DFT results

With rev-vdW-DF2, we obtain for the band of the C-H stretch of CH3 bonded to C (one mode per cell) at the reacting site before the step O-H* + O-Hf(NEtMe)3* → (O)2Hf(NEtMe)2* + HNEtMe (earlier: Hf(NEtMe)4 binds at O-H and loses NEtMe as HNEtMe) on a-SiO2 (4.1 OH/nm²) (1.5 nm² cell) (remark: not checked against measurements; one small patch, and a learned potential made the glass) an infrared intensity (per cell, field normal to the surface) of 4.2 km/mol. With rev-vdW-DF2, we obtain for the band of the antisymmetric deformation of GeH3 bonded to Si (2 modes per cell) at the reacting site after the step GeH4(g) → GeH3* + H* (at the two atoms of one dimer (bare Si and bare Si)) on clean, 2×1-reconstructed (001) face of silicon (2.4 nm² cell) (remark: not checked against measurements; the product may have lower forms) an infrared intensity (per cell, field normal to the surface) of 3.0 km/mol. Calculations on the band of the O-H stretch of hydrogen-bonded OH bonded to two Ga (the 3rd highest in wavenumber of 4 such; 2 modes per cell) on hydroxylated β-Ga2O3(010) bearing 5.8 terminal OH and 5.8 μ-OH per nm² (1.4 nm² cell) with DFT (PBEsol) (remark: not checked against measurements) yield an infrared intensity (per cell, field normal to the surface) of 150 km/mol. Calculations on the band of the O-H stretch of hydrogen-bonded OH bonded to two Hf (the higher in wavenumber of 2 such; one mode per cell) at the reacting site after the step O-H* + HfI4 → O-HfI3* + HI on HfO2(-111) (monoclinic, hydroxylated, terminal OH 2.3/nm², bridging OH 2.3/nm²) (1.3 nm² cell) with DFT (PBEsol) (remark: not checked against measurements; the product may have lower forms; rough, from few k-points) yield an infrared intensity (per cell, summed over both in-plane directions) of 1300 km/mol. Calculations on the band of the Al-O stretch of OH bonded to two Al and Hf (mixed with the motion of the slab's own bonds; Hf-O stretch of OH bonded to Hf; one mode per cell) at the reacting site after the step O-HfCl3* + H2O → O-HfCl2(OH)* + HCl (earlier: HfCl4 binds at O-H and loses Cl as HCl) on hydroxylated α-Al2O3(0001) surface with 15.3 bridging OH groups per nm² (1.4 nm² cell) with rev-vdW-DF2 (remark: not checked against measurements; the product may have lower forms; less sure, as it couples to atoms that were held) yield an infrared intensity (per cell, field normal to the surface) of 4.1 km/mol. With DFT (PBEsol), we obtain for the band of the N-H stretch of hydrogen-bonded NH2 bonded to Hf and Si (one mode per cell) at the reacting site after the step N-HfCl3* + NH3 → N-HfCl2(NH2)* + HCl (earlier: HfCl4 binds at N-H and loses Cl as HCl) on (0001)-oriented β-Si3N4 with 6.0 NH2 and 6.0 NH surface species per nm² (1.5 nm² cell) (remark: not checked against measurements; the product may have lower forms) an infrared intensity (per cell, field normal to the surface) of 25 km/mol. With DFT (PBEsol), we obtain for the band of the Ge-H stretch of GeH bonded to Ge and two Si (one mode per cell) at the reacting site after the step Si-H* + Hf(NMe2)4 → Si-Hf(NMe2)3* + HNMe2 on dimerized 2×1 (100) surface of Si0.5Ge0.5 with one hydrogen atom chemisorbed on each dimer atom (1.2 nm² cell) (remark: not checked against measurements; one random arrangement of the alloy; the product may have lower forms) an infrared intensity (per cell, field normal to the surface) of 19 km/mol. Calculations on the band of the rock of NH2 bonded to Ga (mixed with the wag of NH2 bonded to Ga; the 2nd highest in wavenumber of 3 such; 4 modes per cell) on (3 NH2 + NH3)/GaN(0001) with one adsorbate atop every surface Ga (1.0 nm² cell) with DFT (PBEsol) (remark: not checked against measurements; the slab has an unscreened polarization field) yield an infrared intensity (per cell, field normal to the surface) of 3.2 km/mol. With rev-vdW-DF2, we obtain for the band of the Si-H stretch of SiH bonded to three C (the lower in wavenumber of 2 such; 2 modes per cell) at the reacting site after the step Si-H* + HfCl4 → Si-HfCl3* + HCl on (0001) face of 4H-SiC with each surface silicon capped by a single hydrogen atom (1.0 nm² cell) (remark: not checked against measurements; the product may have lower forms) an infrared intensity (per cell, field normal to the surface) of 110 km/mol. With DFT (PBEsol), we obtain for the band of the Al-N stretch of NH2 bonded to Al (mixed with the motion of the slab's own bonds; one mode per cell) on saturated AlN(10-10) with one Al–NH2 bond per topmost Al and one N–H bond per topmost N (0.9 nm² cell) (remark: not checked against measurements; rough, from few k-points) an infrared intensity (per cell, summed over both in-plane directions) of 370 km/mol. Calculations on the band of the rock of NH2 bonded to Si (mixed with the bend of OH bonded to Si; the lower in wavenumber of 2 such; one mode per cell) on amorphous Si2N2O with 1.7 NH2, 3.4 OH and 3.4 NH per nm² (1.2 nm² cell) with DFT (PBEsol) (remark: not checked against measurements; one small patch, and a learned potential made the glass; rough, from few k-points) yield an infrared intensity (per cell, summed over both in-plane directions) of 180 km/mol. Calculations on the band of the Ru-S stretch of S bonded to C and three Ru (the lower in wavenumber of 2 such; one mode per cell) at the reacting site after the step EtSH → SEt* + H* (EtSH dissociates at a bond to H) on Ru(0001) (clean) (1.0 nm² cell) with r2SCAN+rVV10 (remark: not checked against measurements; the product may have lower forms) yield an infrared intensity (per cell, field normal to the surface) of 0.1 km/mol.